Simulation summary

Crystal, Case, Theory, Remark, Gallium-71 quadrupolar coupling C_Q [MHz]
InGaZnO4 in the amorphous state, "Ga atom (bonded to 4 O; 3.97 Å from the defect) at interstitial H (charge -1; as H on metal; nearest metals Zn at 1.6 Å, In at 2.1 Å, Zn at 2.8 Å, In at 3.0 Å and Ga at 3.3 Å)", HSE06 on r2SCAN geometries, such values missed their lab check; a learned potential made the glass; usually not the lowest form at this charge, 6.4